Calculated properties

* gas-phase reaction CH3CH(OH)CH2NCH2 → CH3CHCHNCH2 + H2O: CCSD(T)//PBE0-D3(BJ) (remark: not checked against measurements) reaction enthalpy at 298 K 37.7 kJ/mol
* aqueous reaction of H3PO4 with [In(OH)3-NH2]⁻, a cluster representing InN in base, to break the In-N bond, 3 additional explicit H₂O, etchant at 1 mol L⁻¹, path starting with binding of the new group at the metal center: ωB97M-V/C-PCM//B3LYP-D4 (remark: this method missed its lab check; the metal has fewer neighbors than in many solids, so may react far more easily than its film; the metal may hold too few waters; ωB97M-V's barriers on metals are below measured ones) Gibbs energy barrier at 25 °C (largest rise from the reactants or any minimum reached first) 49.3 kJ/mol, log10 of the Eyring rate per bond in s⁻¹ (25 °C, 1 mol/L of etchant) 4.2
* Co(tmeda)Cl2 adsorbed on Al/Co-terminated CoAl(110), tmeda: tetramethylethylenediamine: rev-vdW-DF2 (remark: some starts fell apart, so it may be short-lived) shortest bond from adsorbate Co to surface Al 2.49 Å, shortest bond from adsorbate Co to surface Co 2.69 Å, shortest bond from adsorbate Cl to surface Co 2.28 Å, shortest bond from adsorbate Cl to surface Al 2.66 Å, Co-N bond length within the adsorbate 2.21 Å, longest C-N bond length within the adsorbate 1.49 Å
* the gas-phase dissociative ionization e⁻ + Ni(C2Me2)(CO)2 → Ni(C2Me2)(CO)⁺ + CO + 2 e⁻, C2Me2: 2-butyne: PBE0-D3(BJ)//ωB97X-D3(BJ) (remark: not checked against measurements; the double hybrid and the other functionals disagree) thermochemical threshold energy at 0 K 8.29 eV